Simulation summary

W-doped monoclinic Hf₀.₅Zr₀.₅O₂ (P21/c) with 12.5% of cation sites doped and charge-compensating cation vacancies on 6.25% of cation sites, no applied stress, one SQS realization with cell contents Zr₁₄Hf₁₂W₄O₆₄ / r2SCAN+rVV10 / mean Born effective charge of W 6.42 e / mean Born effective charge of Hf 5.24 e / mean Born effective charge of Zr 5.33 e / mean Born effective charge of O -2.55 e
W-doped monoclinic HfO₂ (P21/c) with 12.5% of cation sites doped and charge-compensating cation vacancies on 6.25% of cation sites, no applied stress, one SQS realization with cell contents Hf₂₆W₄O₆₄ / r2SCAN+rVV10 / mean Born effective charge of W 6.38 e / mean Born effective charge of Hf 5.20 e / mean Born effective charge of O -2.51 e